{"compound": "Rb2NiCl6", "space_group": "P63mc, hexagonal", "method": "r2SCAN+rVV10", "energy of formation [eV/atom]": -1.5}
{"compound": "Mn3Co3Zn", "space_group": "R-3, rhombohedral", "method": "r2SCAN", "energy of formation [eV/atom]": -0.1}
{"compound": "MnNi2Be2", "space_group": "I4mm, tetragonal", "method": "r2SCAN+rVV10", "energy of formation [eV/atom]": -0.3}
{"compound": "cadmium(II) telluride", "space_group": "Fm-3m, cubic", "observed": "CdTe (F-43m): formation enthalpy = -103 kJ/mol (298 K)", "method": "PBE", "energy of formation [eV/atom]": -0.4}
{"compound": "chromium(III) oxyhydroxide", "space_group": "Pa-3, cubic", "observed": "Cr2O3(H2O) (phase not stated): formation enthalpy = -358 kcal/mol, or -1.94 eV/atom (298 K)", "method": "r2SCAN+rVV10", "energy of formation [eV/atom]": -1.9}
{"compound": "B2 TmIr", "method": "r2SCAN", "energy of formation [eV/atom]": -1.0}
{"compound": "V5CAs3", "space_group": "P63/mcm, hexagonal", "method": "PBE", "energy of formation [eV/atom]": -0.4}
{"compound": "NaAuBi", "space_group": "P4/nmm, tetragonal", "method": "r2SCAN", "energy of formation [eV/atom]": -0.2}
{"compound": "ArFeF4", "space_group": "P21/c, monoclinic", "method": "r2SCAN+U", "energy of formation [eV/atom]": -1.7}
{"compound": "YNbC2", "space_group": "Pnma, orthorhombic", "system": "NSP calculation", "method": "r2SCAN", "energy of formation [eV/atom]": -0.5}
{"compound": "platinum(IV) sulfide", "space_group": "P63mc, hexagonal", "observed": "PtS2 (P-3m1): formation enthalpy = -26 kcal/mol, or -0.376 eV/atom (298 K)", "method": "optB86b-vdW", "energy of formation [eV/atom]": -0.4}
{"compound": "K2BaTa2O7", "space_group": "I4/mmm", "method": "r2SCAN", "energy of formation [eV/atom]": -3.0}
{"compound": "TlAlTe2", "space_group": "C2/m, monoclinic", "method": "r2SCAN+rVV10", "energy of formation [eV/atom]": -0.5}
{"compound": "Ti3Ta3Si2B", "space_group": "P-62m", "system": "no spin", "method": "r2SCAN", "energy of formation [eV/atom]": -0.6}
{"compound": "Mn2Fe", "space_group": "P-3m1, trigonal", "method": "r2SCAN", "energy of formation [eV/atom]": 0.1}
{"compound": "CsSiF5", "space_group": "Imm2, orthorhombic", "method": "HSE06", "energy of formation [eV/atom]": -3.3}
{"compound": "ordered CaSb0.5As0.5", "space_group": "P212121, orthorhombic", "method": "r2SCAN", "energy of formation [eV/atom]": -1.2}
{"compound": "Si5N2Te2Cl10", "space_group": "P1", "method": "PBE+D3", "energy of formation [eV/atom]": -1.0}
{"compound": "Ca2Hf3Zr2O12", "space_group": "P-1, triclinic", "method": "PBE", "energy of formation [eV/atom]": -3.4}
{"compound": "Ag4Cr5S10", "space_group": "C2/m, monoclinic", "method": "r2SCAN+rVV10", "energy of formation [eV/atom]": -0.7}
{"compound": "Fe2OCl4", "space_group": "C2/m, monoclinic", "method": "HSE06", "energy of formation [eV/atom]": -1.2}
{"compound": "Sc2MgAl", "space_group": "Cmcm, orthorhombic", "method": "r2SCAN", "energy of formation [eV/atom]": -0.3}
{"compound": "MnNi6AlH", "space_group": "F-43m, cubic", "method": "PBE", "energy of formation [eV/atom]": -0.2}
{"compound": "KMn2O4", "space_group": "P21/m, monoclinic", "method": "PBE", "energy of formation [eV/atom]": -1.8}
{"compound": "K2PtC2", "space_group": "P63/mmc", "method": "r2SCAN", "energy of formation [eV/atom]": -0.1}
{"compound": "MnFeCo3", "space_group": "P2/m", "method": "r2SCAN", "energy of formation [eV/atom]": -0.2}
{"compound": "TcCoB2", "space_group": "Pnma, orthorhombic", "method": "r2SCAN", "energy of formation [eV/atom]": -0.2}
{"compound": "Li2CaOs2O7", "space_group": "I4/mmm, tetragonal", "method": "r2SCAN", "energy of formation [eV/atom]": -1.8}
{"compound": "copper indium ditelluride", "space_group": "Pna21, orthorhombic", "observed": "CuInTe2 (I-42d): formation enthalpy = -107.1 kJ/mol", "method": "PBE", "energy of formation [eV/atom]": -0.3}
{"compound": "RbBiAl2O6", "space_group": "P312, trigonal", "method": "r2SCAN+rVV10", "energy of formation [eV/atom]": -2.2}
{"compound": "Na4PdPtO4", "space_group": "Pmmm, orthorhombic", "method": "r2SCAN", "energy of formation [eV/atom]": -1.2}
{"compound": "Rb2CO2(C2O4)", "space_group": "P2/m, monoclinic", "method": "r2SCAN", "energy of formation [eV/atom]": -1.5}